rev-vdW-DF2 predicts that AlH(acac) adsorbed on Al/Cu-terminated η2-CuAl(001) (axes b < c < a) (acac: acetylacetonate) has a shortest interfacial Al–Cu bond, adsorbate Al to surface Cu of 2.40 Å, a minimum Al(ads)-Al(surf) bond distance of 2.86 Å, a shortest interfacial C–Al bond, adsorbate C to surface Al of 2.11 Å, a shortest interfacial O–Al bond, adsorbate O to surface Al of 1.88 Å, a r_max(C–C), adsorbate-internal bonds of 1.52 Å and a longest Al–O bond in the adsorbed species of 1.88 Å.